Calculated properties

Zr$_7$AgO$_{16}$ (space group P1, No. 1) by DFT-r2SCAN => V/N 11 A^3/atom
In$_2$AgAsS$_2$ (space group Cc, No. 9) by G0W0@r2SCAN (with r2SCAN's spin-orbit coupling added) => calculated min. direct gap (G0W0, incl. SOC) 0.96 eV, calculated difference between the direct and fundamental band gaps (G0W0+SOC) 0.00 eV
W$_2$ZrO$_8$ (space group P2$_1$3, No. 198), Rh$_{Zr}$ center by r2SCAN, against HSE06's band edges => donor ionization energy ΔE$_D$ from the conduction band edge 3.83 eV, acceptor charge transition level referenced to the VBM 2.06 eV, ionisation energy of the defect's deepest level with respect to the closer band edge 2.06 eV
ZnCd$_2$Se$_3$ (space group Imm2, No. 44) by PBEsol-1/2 => direct–fundamental bandgap difference ΔE$_g$ (PBEsol-1/2) 0.00 eV
NiPSe$_3$ (space group C2/m, No. 12) by r2SCAN+rVV10 => calculated density 5.05 g/cm³, energy above the lowest-energy combination of other phases -41 meV per atom, cohesive energy of the solid 3.59 eV atom⁻¹
PtIn (space group C2/m), (010) surface by DFT-r2SCAN => surface formation energy 1.1 J/m²
PdNa$_2$S$_2$ (space group Cmc2$_1$, No. 36) by r2SCAN+rVV10 => calculated density 3.70 g/cm³, energy above the lowest-energy combination of other phases -21 meV per atom, cohesive energy of the solid 3.56 eV atom⁻¹
Hf$_5$NaTe$_{10}$ (space group P-1, No. 2) by r2SCAN+rVV10 => calculated density 7.22 g/cm³, energy above the lowest-energy combination of other phases 2 meV per atom, cohesive energy of the solid 4.72 eV atom⁻¹, density of states at the Fermi level 0.34 per eV per atom
Bi$_6$O$_8$S(01-12) slab (space group R-3, No. 148) by DFT-r2SCAN => surface formation energy 0.3 J/m²
SnGaY$_2$(10-1) slab (space group P2$_1$/m, No. 11) by DFT-PBEsol => work function 2.8 eV
Al$_2$CuAgSe$_4$ (space group I-4, No. 82) by DFT-r2SCAN => net magnetic moment μ 0.0 μB per atom
In$_{15}$MnSb$_8$P$_8$ (space group C2, No. 5) by r2SCAN+rVV10 => net magnetic moment μ 0.1 μB per atom